Simulation summary

When Al3CoRu2 in #139 is calculated with HSE12s, the DOS within ~0.4 eV of E_F is 0.346 states/eV per atom.